{"compound": "amorphous InGaZnO4 of low density (4.75 g/cm³)", "system": "Ga atom (bonded to 4 O; 3.30 Å from the defect) at an O vacancy (charge +2; the missing O was bonded to 1 In, 1 Ga and 1 Zn; nearest metals Zn at 2.3 Å, In at 3.3 Å, Ga at 3.3 Å and In at 3.6 Å)", "method": "HSE06 on r2SCAN geometries", "remark": "such values missed their lab check; a learned potential made the glass; the sign means little, as η is near 1", "quadrupole interaction constant C_Q of the ⁷¹Ga nucleus [MHz]": 34.5}